First-principles data

At the r2SCAN level, the (110) cubic AgPdAl<sub>2</sub> surface (space group Fm-3m, No. 225) (film 8.9 angstroms in thickness) (remark: doubtful: it includes the strain energy of another functional's geometry) shows a surface energy per unit area of 1.0 J/m2. At the rigid-ion Morse (force field) level, the (100) surface of ScAlO3 (space group C2/m) (18.5 Å film) shows a surface energy per unit area of 1.0 J/m2. According to PBEsol, the (100) surface of Mn2RuGe (space group Ama2) (4.1 Å film) has a surface energy per unit area of 2.2 J/m2. According to SevenNet-0 (machine-learned potential), the (010) orthorhombic FeCoB<sub>2</sub> surface (space group Amm2, No. 38) (film 5.7 angstroms in thickness) has a surface energy per unit area of 2.5 J/m2. According to PBEsol+D3(BJ), the (001) surface plane of strontianite (SrCO<sub>3</sub>) (space group Pnma, No. 62) (film 8.4 angstroms in thickness) (remark: doubtful: it includes the strain energy of another functional's geometry) has a surface energy per unit area of 1.0 J/m2. According to LDA, the (100) orthorhombic PbSiO<sub>4</sub> surface (space group Pmn2<sub>1</sub>, No. 31) (film 7.5 angstroms in thickness) has a surface energy per unit area of 1.0 J/m2. According to PBEsol, the (0001) rhombohedral Zr<sub>3</sub>CN surface (space group R-3, No. 148) (film 21.1 angstroms in thickness) has a surface energy per unit area of 3.0 J/m2. According to EAM (force field), the (001) tetragonal Ti<sub>2</sub>Ag surface (space group I4/mmm, No. 139) (film 18.1 angstroms in thickness) has a surface energy per unit area of 1.7 J/m2.